Simulation summary

With r2SCAN+rVV10, we obtain for the reaction ZrCl4 → ZrCl3* + Cl* (dissociative adsorption) on bare α-quartz SiO2(0001), closed by siloxane bridges (1.44 nm² cell) (remark: this method missed its lab check on barriers; another bond may react more easily; may be largely strain) a reverse barrier of 0.01 eV.
Calculations on the etch step (*Si)(*SiH)2Si• + IF5(g) → (*Si)(*SiH)2SiF + IF4(g) (the dangling bond taking F from IF5) on Si(110) with a single hydrogen atom chemisorbed on each first-layer silicon atom (computational cell spanning 1.25 nm² in the surface plane) with HSE06-D3(BJ)//r2SCAN+rVV10 (remark: this method missed its lab check on barriers; a state is metallic, and so sensitive to the k-mesh; its electronic state is in doubt; semilocal DFT tends to lower or remove radicals' barriers) yield a reverse barrier (from the adsorbed products) of 1.94 eV and an overall barrier (largest rise from any state to a later one, desorption included) of 0.37 eV.